[PBEsol] ordered In₀.₂₅Al₀.₇₅Sb₀.₂₅As₀.₇₅ (Cm): volume per atom = 25.6 A^3/atom
[PBE] tantalum zirconium carbide (TaZrC) (P3m1): volume per atom = 15.4 A^3/atom
[MACE-MPA-0 (machine-learned potential)] copper gallium chromium sulfide (CuGaCr₄S₈) (F-43m): volume per atom = 17.8 A^3/atom
[LAK] VNbO4 (Cmmm), +3% biaxial strain in the (001) plane: magnetic moment = 0.33 Bohr magnetons per atom
[rev-vdW-DF2] ordered Hf₀.₅Ti₀.₅S₂ (P2/m), applied [010]–[001] shear of +0.75%: computed direct band gap = 0.340 eV
[PET-OMAD-S (machine-learned potential)] barium lanthanum niobium oxide (Ba₂LaNbO₆) (C2/m), biaxially strained by -3.6% in the (001) plane (remark: without LO-TO splitting): highest phonon wavenumber at q = 0 (without LO–TO splitting) = 740 cm⁻¹
[RPBE] potassium tin sulfide (K₄SnS₄) (P-43m): computed direct band gap = 1.939 eV
[PBEsol] Hf₂ZrCN₂ (P-3m1), +1% [0001] uniaxial strain: density of states within about 0.2 eV of the Fermi energy = 0.271 states/eV per atom, E(ε) − E(0) = 1.423 meV/atom, uniaxial stress σ (positive in tension) = 3.925 GPa
[r2SCAN] InGa6N2Sb5 (R3m): computed E_gap = 0.00 eV
[PBE+D3(BJ)] lithium aluminum selenide (LiAlSe₂) (R3m): ΔH_f = -0.96 eV atom⁻¹
[PET-OMat-S (machine-learned potential)] titanium tantalum niobium nitride (TiTa₂Nb₂N₅) (R-3m): volume per atom = 10.7 A^3/atom
[RPBE] zincblende AlAs: harmonic mean of the directional hole effective masses = 0.220 m_e